Simulation summary

orthorhombic CCuInTbY (space group Pmmm), m/n superlattice, m = 1, n = 1 by SevenNet-0 (machine-learned potential) → volume 20 A^3/atom
rhombohedral ordered Zn0.5Cd0.5Se (space group R3m), m/n superlattice, m = 2, n = 2 by GGA-PBEsol → crystal density 5.521 g/cm³, average nearest-neighbor distance 2.507 Å, unit-cell edge length a 4.133 Å, lattice constant c 40.95 Å, mean interatomic distance between zinc and its 4 nearest neighbouring atoms 2.483 Å, mean interatomic distance between cadmium and its 4 nearest neighbouring atoms 2.604 Å
Sr2La2CoRh (space group Amm2), 1 + 1 superlattice by BEEF-vdW → volume 33 A^3/atom
trigonal CHf3NZr3 (space group P3), m/n superlattice, m = 1, n = 1 by r2SCAN+rVV10 (remark: doubtful: it includes the strain energy of another functional's geometry) → E_f -0.8 eV per atom